Calculated properties

According to r2SCAN+rVV10, the reaction GeH4(g) + Cl* → H* + GeH3Cl(g) (exchange with a surface group; the two bonds swap partners) at a surface Si atom on Cl/Si(001)-(2×1) with ε∥ = −3.0% (lateral cell area of 2.22 nm²) (remark: not checked against measurements) has an E_ads of the unreacted molecule (negative = bound) of -0.14 eV, a reaction energy with both reactants and products at infinite separation of 0.22 eV and a reaction energy to the adsorbed product state, referenced to the separated reactants, before desorption of 0.47 eV.
According to rev-vdW-DF2//r2SCAN+rVV10, the reaction O-Zr(NMe2)3* + H → O-Zr(NMe2)2* + HNMe2 (ligand's removal by a hydrogen atom; following O-H* + Zr(NMe2)4 → O-Zr(NMe2)3* + HNMe2; the grafted Zr is bonded to one O and one OH of the surface) on α-cristobalite SiO2(101) with 4.9 single Si-OH groups per nm² (lateral cell area of 1.63 nm²) (remark: not checked against measurements; an electron probably moves on adsorption; the surface has already gained unpaired spins) has an E_ads of the unreacted molecule (negative = bound) of -0.76 eV.
According to r2SCAN+rVV10, the etch step NF3(g) → F (on 1 Pt) + NF2 (on 1 Pt) (NF3 breaking its N-F bond) on bare Pt(111) surface (A = 1.07 nm² per surface cell) (remark: not checked against measurements; its electronic state is in doubt) has an adsorption energy E_ads prior to reaction, with negative values for exothermic adsorption of -0.34 eV and an energy change from the separated reactants to the product of -1.60 eV.
At the RPBE//r2SCAN+rVV10 level, the etch step Cl2(g) → Cl (on a further Ge) + Cl (on a further Si), with the surface's Ge-Si parted (the first reaction of Cl2 near the Ge-Si dimer bond of (*Si)2(*SiH)GeH) on Si0.5Ge0.5(100)-(2×1), with one H on each dimer atom (at a site where one Ge atom starts bonded to H at 1.54, Si at 2.40, Si at 2.41, Si at 2.44 Å, 1.22 nm² cell) (remark: not checked against measurements; one random arrangement of the alloy) shows an adsorption energy E_ads prior to reaction, with negative values for exothermic adsorption of 0.08 eV and an energy change from the separated reactants to the product of -2.38 eV.